Computed values

| formula | method | formation energy [eV per atom] |
|---|---|---|
| L12 Co3Pd | GGA-PBEsol | 0.08 |